DFT results

Cd4S2SeTe (P3m1, trigonal) was studied in MACE-MPA-0 (machine-learned potential), where its elastic stiffness constant C44 equals 11.96 GPa, its ν_VRH equals 0.352, its longitudinal wave speed cL in a polycrystal equals 3.423 km s⁻¹, its polycrystalline transverse sound velocity equals 1.636 km s⁻¹ and its Debye temperature ΘD from the average sound velocity equals 176.6 K.
Within SevenNet-0 (machine-learned potential), Ag2Se (Cmcm) (started as Cmcm) is found to have a VRH shear modulus G of 6.93 GPa, a Young's modulus E in the Hill approximation of 18.94 GPa, a ν_VRH of 0.365, a longitudinal wave speed cL in a polycrystal of 2.203 km s⁻¹, a polycrystalline transverse sound velocity of 1.015 km s⁻¹ and a Debye temperature ΘD from the average sound velocity of 117.7 K. In experiments on Ag2Se (P212121), the Debye temperature is 141 K (298 K).